DFT results

Crystal & Case & Functional & Remark & Result \\
\hline
Mg at the Σ3 (111)[1-10] symmetric tilt grain boundary in fcc Cu & one solute atom per 0.66 nm² & DFT-r2SCAN & only its sign was checked against measurements & change in Griffith work of interfacial separation per solute atom (Rice-Wang, negative if embrittling), solute at the energetically preferred site on either fracture surface -0.60 eV; change in work of separation per area, solute in the most favourable surface site on either side of the fracture -0.14 J/m² \\
Al at the coincidence interface of Cu(001) with TiN(001) & one solute atom per 0.83 nm², matched at 13:9 surface cells, rotated by 33.7°, TiN strained by 1.5% and 1.5% & RPBE & the same calculation in r2SCAN missed its lab check; an idealized interface, with no sites tried inside the TiN & Rice-Wang change in work of separation per solute atom, solute on the TiN fracture surface (negative if embrittling) 1.77 eV \\